DFT results

crystal; space group; method; remark; ΔEf [eV/atom]
La4H11F; No. 8; AM05; doubtful: it includes the strain energy of another functional's geometry; -0.8
Ni2Co3Cu3Al2; No. 6; LDA; doubtful: it includes the strain energy of another functional's geometry; 0.1
BaCaSn2O6; P4/mmm; AM05; -; -2.2
LaRhPtSi2; No. 129; LDA; doubtful: it includes the strain energy of another functional's geometry; -1.1